Crystal & Space group & Method & Hyperbolic bandwidth [eV] & Interband ε_2 averaged over 800–2500 nm \\
\hline
tetragonal intermetallic MgPt & #123 & DFT-r2SCAN & 0.00 & 23 \\
hexagonal intermetallic TiRhSn & #194 & DFT-r2SCAN & 0.00 & 28 \\
orthorhombic intermetallic CoRhPd & #63 & DFT-r2SCAN & 0.00 & 53 \\
tetragonal intermetallic La2Au3ZnIn4 & #115 & DFT-r2SCAN & 0.00 & 25 \\
tetragonal lanthanum tin germanide (La6SnGe) & #123 & DFT-r2SCAN & 0.00 & 42 \\
orthorhombic zirconium titanium nitride (Zr2TiN3) & #71 & DFT-r2SCAN & 0.00 & 7.9 \\
hexagonal C2 Sc4 Sn1 Te1 & #187 & DFT-r2SCAN & 0.36 & 16 \\
tetragonal samarium bismuth oxide (Sm2BiO2) & #139 & DFT-r2SCAN & 1.86 & 1.3 \\
ScPd2In4 & P4/mmm & DFT-r2SCAN & 0.00 & 31 \\
hexagonal intermetallic Ba3Pd2Ga4 & #187 & DFT-r2SCAN & 0.00 & 24 \\
orthorhombic intermetallic Mg2Ag5Al5 & #47 & DFT-r2SCAN & 0.00 & 45 \\
monoclinic intermetallic SrAlSn3 & #12 & DFT-r2SCAN & 0.00 & 48 \\
NbNi4Zn5 & P4/mmm & DFT-r2SCAN & 0.00 & 42 \\
tetragonal intermetallic LaMg2Sn2 & #123 & DFT-r2SCAN & 0.00 & 28 \\
trigonal C1 N1 Sb2 Sc4 & #164 & DFT-r2SCAN & 0.53 & 32 \\
Ti4SnSbN2 & P-6m2 & DFT-r2SCAN & 0.00 & 36 \\
tetragonal intermetallic La5Ru2Ag & #140 & DFT-r2SCAN & 0.00 & 49 \\
monoclinic intermetallic V4W3Mo4 & #12 & DFT-r2SCAN & 0.00 & 46 \\
Ca6ZnIn5 & Cmmm & DFT-r2SCAN & 0.00 & 13 \\
ScZr9In2 & P4/mmm & DFT-r2SCAN & 0.00 & 55 \\
monoclinic intermetallic Sc6Pt5Al & #10 & DFT-r2SCAN & 0.00 & 30 \\
CuIrTe4 & C2/m & r²SCAN+rVV10 & 0.00 & 38 \\
orthorhombic calcium nickel germanide (CaNiGe2) & #63 & DFT-r2SCAN & 0.00 & 24 \\
ScPtAu2 & I-4m2 & DFT-r2SCAN & 0.00 & 9.6 \\
Y3Mg3CuAuAl & P-6 & DFT-r2SCAN & 0.00 & 38 \\
tetragonal intermetallic CaGa3Al4 & #123 & DFT-r2SCAN & 0.02 & 30 \\
orthorhombic intermetallic CrFe4 & #69 & DFT-r2SCAN & 0.00 & 43 \\
orthorhombic intermetallic Sr3Au2In9 & #71 & DFT-r2SCAN & 0.00 & 48 \\
tetragonal lanthanum gold zinc silicide (LaAu2ZnSi) & #119 & DFT-r2SCAN & 0.00 & 29 \\
orthorhombic intermetallic Ta13Nb3 & #38 & DFT-r2SCAN & 0.00 & 8.5 \\
tetragonal intermetallic IrAuZn2 & #139 & DFT-r2SCAN & 0.00 & 20 \\
monoclinic intermetallic MoNiPd4 & #10 & DFT-r2SCAN & 0.00 & 70 \\